Simulation summary

RuNiGeSi in P21 by SevenNet-0 (machine-learned potential) → B0 119 GPa